Ruddlesden-Popper Ca3Ti2O7 | r2SCAN meta-GGA | D_calc 3.81 g/cm^3 | E_hull (compound itself excluded from the hull) 11 meV per atom | atomization energy per atom 6.36 eV per atom; vs measured: density 3.75 g/cm³ (annealed at 1200 C)
Ag2CuGeO4 (C2/m, No. 12) | r²SCAN+U (remark: the magnetic order is undecided) | highest magnetic moment on any atom 0.70 Bohr magnetons | magnetization 0.12 T | E(lowest non-FM order) − E(FM) 0.0 meV per magnetic atom
SrMg9Al3 (C2/m), gap: HSE06, wavelength: 365, period: 100, width: 30, height: 150 | Meep, on PBEsol | WGP extinction ratio at 365 nm 21.8 dB | TM transmittance of the wire-grid polarizer at 365 nm 79 %
Ba2Co(SO3)3 (P-1, No. 2) | r²SCAN+U | highest magnetic moment on any atom 2.60 Bohr magnetons | magnetization 0.00 T | E(lowest non-FM order) − E(FM) -1 meV per magnetic atom
TlHo5Te4 (I4/m) | r2SCAN meta-GGA | E_form -1.3 eV per atom
Sr3IrO6 (P21/c, No. 14) | r2SCAN meta-GGA | highest magnetic moment on any atom 1.19 Bohr magnetons | magnetization 0.00 T | E(lowest non-FM order) − E(FM) -28 meV per magnetic atom
NaCl-type strontium sulphide | a fit to the RPA's screening (on r²SCAN's bands) | screening parameter 1.25 Å⁻¹
Tl2CuAsO4 (P21) | r²SCAN+U+rVV10 | atomic volume 16 A^3/atom